DFT results

triclinic C14H26CoO6 (space group P-1); r2SCAN+rVV10; absolute difference between majority- and minority-spin VBM energies 0.37 eV; energy of the other spin channel's band edge above the conduction band minimum 0.35 eV
tetragonal K2SeBr2Cl4 (space group I4/mmm); r2SCAN+rVV10 shifted to the HSE06 gap; RI at 589 nm (polarization ⊥ c) 2.27; RI at 589 nm (along c) 2.60